DFT results

the reaction CH2NC(CH3)NC* → CHNC(CH3)NC* + H* on Co/Si-terminated CoSi(100) by RPBE//rev-vdW-DF2 => activation barrier from the adsorbed reactant 0.96 eV
reaction H2O(a) → OH(a) + H(a) on RhSi(011) in the MnP structure with Si termination (axes b < a < c) by optB88-vdW//rev-vdW-DF2 (remark: the same calculation in rev-vdW-DF2 missed its lab check) => activation barrier from the adsorbed reactant 0.32 eV, energy of the transition state relative to the gas-phase reactant -0.31 eV